Simulation summary

- (11-20)-oriented hexagonal TaFeB4 surface [P6/mmm], 7.7 Å thick film: r2SCAN+rVV10 (remark: doubtful: it includes the strain energy of another functional's geometry) surface energy 2.8 J/m^2
- (100)-oriented β-tungsten diphosphide surface, 9.5 Å thick film: r2SCAN+SOC (remark: doubtful: it includes the strain energy of another functional's geometry) surface energy 2.5 J/m^2
- (110)-oriented monoclinic Y4CuIn surface [P21/m], 8.3 Å thick film: DFT (r2SCAN) (remark: doubtful: the cells may differ in a second way, such as a distortion that only some of them made, so their differences needn't come from the stated change) surface energy 1.1 J/m^2
- (100)-oriented orthorhombic CrRu3 surface [Imm2], 8.0 Å thick film: HISS (remark: doubtful: it includes the strain energy of another functional's geometry) surface energy 3.0 J/m^2
- (11-20)-oriented trigonal KNaTeBr6 surface [P312], 3.7 Å thick film: DFT (r2SCAN) surface energy 0.3 J/m^2
- Mn2Pt5Zn [Pbam], (100) surface, 8.1 Å film: DFT (PBEsol) surface energy 2.4 J/m^2
- (110)-oriented tetragonal TiTaCo2 surface [P4/mmm], 6.0 Å thick film: DFT (LDA) (remark: doubtful: it includes the strain energy of another functional's geometry) surface energy 2.8 J/m^2
- Ge4SeTe3 [P2/c], (010) surface, 16.5 Å film: DFT (PBEsol) surface energy 0.3 J/m^2
- (100)-oriented monoclinic Li2MnTeO6 surface [C2], 9.5 Å thick film: hybrid DFT (HSE06) surface energy 1.2 J/m^2
- (010)-oriented orthorhombic ZrCuGa surface [Pnma], 8.3 Å thick film: DFT (LDA) (remark: doubtful: it includes the strain energy of another functional's geometry) surface energy 2.1 J/m^2
- (010)-oriented orthorhombic LiMgInO3 surface [Imm2], 4.3 Å thick film: SCAN (remark: doubtful: it includes the strain energy of another functional's geometry) surface energy 1.0 J/m^2
- Ta2VFe [Fm-3m], (110) surface, 4.3 Å film: HISS (remark: doubtful: it includes the strain energy of another functional's geometry) surface energy 2.9 J/m^2